Calculated properties

Within PBEsol + a wind-force scattering model, the migration of a substitutional Mn impurity atom into a neighboring V_Cu in Cu (Fm-3m) (hop length 2.53 Å, hop vector (0, 0.5, 0.5) in units of the lattice vectors a, b, c) (remark: the same calculation in r2SCAN missed its lab check; the functionals differ widely) is found to have a K (= Z*_w·ρ, j ∥ jump direction, negative along the electron flow) of -78 uOhm cm. The jump of one host Hf atom into a neighboring Hf vacancy in HfSi2 (Cmcm) (3.58 Å jump with fractional vector 0, -0.21, -0.5) was studied in r2SCAN + a wind-force scattering model (remark: this method missed its lab check; another atom leaves its site on the way; its sign is often wrong in transition metals), where its K (= Z*_w·ρ, j ∥ jump direction, negative along the electron flow) equals 62 uOhm cm, its electron-wind coefficient K = Z*_wind ρ for current along b (negative for a push along the electron flow) equals 228 uOhm cm and its K (= ρ·Z_wind, j ∥ c, negative along the electron flow) equals -417 uOhm cm. Within PBEsol + a wind-force scattering model, the migration of a lattice Ni atom into a neighboring V_Ni site in Al3Ni (Pnma) (hop length 4.07 Å, hop vector (0.26, 0.5, 0.11) in units of the lattice vectors a, b, c) (remark: the same calculation in r2SCAN missed its lab check; its sign is often wrong in transition metals; the jump passes through an intermediate minimum) is found to have a K (= Z*_w·ρ, j ∥ jump direction, negative along the electron flow) of -288 uOhm cm. The migration of a lattice Lu atom into a neighboring V_Lu site in Al3Lu (Pm-3m) (hop length 4.16 Å, hop vector (1, 0, 0) in units of the lattice vectors a, b, c) was studied in PBEsol + a wind-force scattering model (remark: the same calculation in r2SCAN missed its lab check; another atom leaves its site on the way; its sign is often wrong in transition metals), where its K (= Z*_w·ρ, j ∥ jump direction, negative along the electron flow) equals -232 uOhm cm. The migration of a substitutional In impurity atom into a neighboring V_W in W (Im-3m) (hop length 2.74 Å, hop vector (0.5, 0.5, 0.5) in units of the lattice vectors a, b, c) was studied in PBEsol + a wind-force scattering model (remark: the same calculation in r2SCAN missed its lab check; the calculated sign isn't robust; its sign is often wrong in transition metals), where its K (= Z*_w·ρ, j ∥ jump direction, negative along the electron flow) equals 23 uOhm cm. The migration of a lattice Ru atom into a neighboring V_Ru site in Ru (P63/mmc) (hop length 2.64 Å, hop vector (0.33, 0.67, 0.5) in units of the lattice vectors a, b, c) was studied in PBEsol + a wind-force scattering model (remark: the same calculation in r2SCAN missed its lab check; its sign is often wrong in transition metals), where its K (= Z*_w·ρ, j ∥ jump direction, negative along the electron flow) equals 148 uOhm cm. Within LAK + a wind-force scattering model, the migration of a lattice Si atom into a neighboring V_Si site in NbSi2 (P6222) (hop length 2.56 Å, hop vector (0.32, 0.16, 0.33) in units of the lattice vectors a, b, c) (remark: the same calculation in r2SCAN missed its lab check; its sign is often wrong in transition metals) is found to have a K (= Z*_w·ρ, j ∥ jump direction, negative along the electron flow) of -89 uOhm cm. The vacancy-mediated jump of one V solute atom into an adjacent vacant Ag site in Ag (Fm-3m) (hop length 2.9 Å, hop vector (0, 0.5, 0.5) in units of the lattice vectors a, b, c) was studied in RPBE + a wind-force scattering model (remark: the same calculation in r2SCAN missed its lab check; the functionals differ widely; not relaxed in its magnetic state), where its K (= Z*_w·ρ, j ∥ jump direction, negative along the electron flow) equals -529 uOhm cm. The migration of a substitutional Ta impurity atom into a neighboring V_Nb in Nb (Im-3m) (hop length 2.86 Å, hop vector (0.5, 0.5, 0.5) in units of the lattice vectors a, b, c) was studied in RPBE + a wind-force scattering model (remark: the same calculation in r2SCAN missed its lab check; its sign is often wrong in transition metals), where its K (= Z*_w·ρ, j ∥ jump direction, negative along the electron flow) equals 101 uOhm cm. Within PBEsol + a wind-force scattering model, the migration of a lattice Al atom into a neighboring V_Al site in Al3Zr (I4/mmm) (D0_23 phase, 2.83 Å hop between symmetry-equivalent Al sites (Wyckoff 4c), jump vector (-0.5, -0.5, 0) in fractional coordinates) (remark: the same calculation in r2SCAN missed its lab check; the calculated sign isn't robust; its sign is often wrong in transition metals) is found to have a K (= Z*_w·ρ, j ∥ jump direction, negative along the electron flow) of -7 uOhm cm. The migration of a substitutional Ni impurity atom into a neighboring V_Mo in Mo (Im-3m) (hop length 2.73 Å, hop vector (0.5, 0.5, 0.5) in units of the lattice vectors a, b, c) was studied in LAK + a wind-force scattering model (remark: the same calculation in r2SCAN missed its lab check; its sign is often wrong in transition metals), where its K (= Z*_w·ρ, j ∥ jump direction, negative along the electron flow) equals -157 uOhm cm. The migration of a lattice Ni atom into a neighboring V_Ni site in Ni5Al3 (Cmmm) (2.47 Å hop from Ni 2a to Ni 4e, jump vector (0.25, 0.25, 0) in fractional coordinates, a < b) was studied in r2SCAN + a wind-force scattering model (remark: this method missed its lab check; its sign is often wrong in transition metals), where its K (= Z*_w·ρ, j ∥ jump direction, negative along the electron flow) equals -212 uOhm cm, its K (= Z_wind·ρ, j ∥ a, negative along the electron flow) equals -263 uOhm cm and its electron-wind coefficient K = Z*_wind ρ for current along b (negative for a push along the electron flow) equals -172 uOhm cm. The migration of a lattice Mo atom into a neighboring V_Mo site in Al8Mo3 (C2/m) (3.63 Å hop between equivalent Mo(4i) sites, fractional vector (0, -1, 0), β = 101°) was studied in RPBE + a wind-force scattering model (remark: the same calculation in r2SCAN missed its lab check; the scattering model may not suit this case; may be far off, as the crystal has few carriers; the calculated sign isn't robust; its sign is often wrong in transition metals), where its K (= Z*_w·ρ, j ∥ jump direction, negative along the electron flow) equals 383 uOhm cm. Within r2SCAN + a wind-force scattering model, the migration of a lattice Au atom into a neighboring V_Au site in Au (Fm-3m) (hop length 2.92 Å, hop vector (0, 0.5, 0.5) in units of the lattice vectors a, b, c) (remark: this method missed its lab check) is found to have a K (= Z*_w·ρ, j ∥ jump direction, negative along the electron flow) of -75 uOhm cm. The migration of a substitutional Ti impurity atom into a neighboring V_Rh in Rh (Fm-3m) (hop length 2.69 Å, hop vector (0, 0.5, 0.5) in units of the lattice vectors a, b, c) was studied in LAK + a wind-force scattering model (remark: the same calculation in r2SCAN missed its lab check; its sign is often wrong in transition metals), where its K (= Z*_w·ρ, j ∥ jump direction, negative along the electron flow) equals 69 uOhm cm. Within r2SCAN + a wind-force scattering model, the migration of a substitutional Ni impurity atom into a neighboring V_Ta in Ta (Im-3m) (hop length 2.86 Å, hop vector (0.5, 0.5, 0.5) in units of the lattice vectors a, b, c) (remark: this method missed its lab check; its sign is often wrong in transition metals) is found to have a K (= Z*_w·ρ, j ∥ jump direction, negative along the electron flow) of 71 uOhm cm. Within RPBE + a wind-force scattering model, the migration of a substitutional Mo impurity atom into a neighboring V_Ir in Ir (Fm-3m) (hop length 2.72 Å, hop vector (0, 0.5, 0.5) in units of the lattice vectors a, b, c) (remark: the same calculation in r2SCAN missed its lab check; not relaxed in its magnetic state; its sign is often wrong in transition metals) is found to have a K (= Z*_w·ρ, j ∥ jump direction, negative along the electron flow) of 190 uOhm cm. The migration of a lattice Si atom into a neighboring V_Si site in Ni2Si (Pnma) (hop length 3.11 Å, hop vector (-0.5, 0, 0.27) in units of the lattice vectors a, b, c) was studied in PBEsol + a wind-force scattering model (remark: the same calculation in r2SCAN missed its lab check; may depend on the cell's size; its sign is often wrong in transition metals), where its K (= Z*_w·ρ, j ∥ jump direction, negative along the electron flow) equals 116 uOhm cm. The migration of a lattice Si atom into a neighboring V_Si site in Pt2Si (I4/mmm) (hop length 4.08 Å, hop vector (-0.5, 0.5, -0.5) in units of the lattice vectors a, b, c) was studied in PBEsol + a wind-force scattering model (remark: the same calculation in r2SCAN missed its lab check; the calculated sign isn't robust; its sign is often wrong in transition metals; the jump passes through an intermediate minimum), where its K (= Z*_w·ρ, j ∥ jump direction, negative along the electron flow) equals 17 uOhm cm. Within PBEsol + a wind-force scattering model, the migration of a lattice Au atom into a neighboring V_Au site in AuAl (P21/m) (Au(2e, NN Al at 2.61 Å) → Au(2e, NN Al at 2.59 Å), 3.1 Å hop, fractional displacement (-0.12, 0, -0.48), cell angle β = 92°) (remark: the same calculation in r2SCAN missed its lab check) is found to have a K (= Z*_w·ρ, j ∥ jump direction, negative along the electron flow) of -57 uOhm cm. The migration of a lattice Si atom into a neighboring V_Si site in RhSi (Pnma) (hop length 3.62 Å, hop vector (0.13, -0.5, -0.5) in units of the lattice vectors a, b, c) was studied in r2SCAN + a wind-force scattering model (remark: this method missed its lab check; may be far off, as the crystal has few carriers; its sign is often wrong in transition metals), where its K (= Z*_w·ρ, j ∥ jump direction, negative along the electron flow) equals 566 uOhm cm, its electron-wind coefficient K = Z*_wind ρ for current along b (negative for a push along the electron flow) equals 48 uOhm cm and its K (= ρ·Z_wind, j ∥ c, negative along the electron flow) equals 632 uOhm cm. Within r2SCAN + a wind-force scattering model, the migration of a substitutional Ga impurity atom into a neighboring V_Al in Al (Fm-3m) (hop length 2.83 Å, hop vector (0, 0.5, 0.5) in units of the lattice vectors a, b, c) (remark: this method missed its lab check) is found to have a K (= Z*_w·ρ, j ∥ jump direction, negative along the electron flow) of -138 uOhm cm. The migration of a lattice Ti atom into a neighboring V_Ti site in Ti5Si3 (P63/mcm) (2.56 Å hop from the Ti 4d site to a symmetry-equivalent site, Δr = (0, 0, 0.5) in fractional coordinates) was studied in RPBE + a wind-force scattering model (remark: the same calculation in r2SCAN missed its lab check; may be far off, as the crystal has few carriers; not relaxed in its magnetic state; its sign is often wrong in transition metals), where its K (= Z*_w·ρ, j ∥ jump direction, negative along the electron flow) equals -435 uOhm cm. The migration of a lattice Al atom into a neighboring V_Al site in CuAl (C2/m) (Al(4i) → equivalent Al(4i), d = 2.9 Å, jump vector (0.25, 0, 0.01) in units of a, b, c, β = 125°, nearest neighbor Cu at 2.50 Å) was studied in PBEsol + a wind-force scattering model (remark: the same calculation in r2SCAN missed its lab check), where its K (= Z*_w·ρ, j ∥ jump direction, negative along the electron flow) equals -60 uOhm cm. The migration of a lattice Si atom into a neighboring V_Si site in NiSi (Pnma) (hop length 2.64 Å, hop vector (-0.36, -0.5, -0.17) in units of the lattice vectors a, b, c) was studied in RPBE + a wind-force scattering model (remark: the same calculation in r2SCAN missed its lab check; its sign is often wrong in transition metals), where its K (= Z*_w·ρ, j ∥ jump direction, negative along the electron flow) equals -76 uOhm cm. Within RPBE + a wind-force scattering model, the migration of a lattice Si atom into a neighboring V_Si site in PtSi (Pnma) (hop length 3.56 Å, hop vector (0.14, -0.5, -0.5) in units of the lattice vectors a, b, c) (remark: the same calculation in r2SCAN missed its lab check; the crystal distorts easily, so it may depend on the cell; its sign is often wrong in transition metals) is found to have a K (= Z*_w·ρ, j ∥ jump direction, negative along the electron flow) of -63 uOhm cm.